PBEsol gives a substitutional manganese impurity at the niobium site (Mn_Nb) in beta-Nb2C (on 1 of 18 sublattice sites) a substitution energy of 1.2 eV. BEEF-vdW gives a substitutional cobalt impurity at the iron site (Co_Fe) in cubic BaFeO3 in Pm-3m (doped with 25% cobalt) a density of states within about 0.4 eV of the Fermi level of 0.331 states/eV per atom, a spin polarisation near the Fermi level of -35.24 %, a net spin moment of the cell of 12.43 μB and a largest spin moment on one atom of 2.728 μB. HSEsol gives HfNbSnS6 in P312 a calculated band gap of 0.0 eV. PBEsol gives orthorhombic Ca4MgTeS4 in Immm a formation energy of -1.9 eV per atom.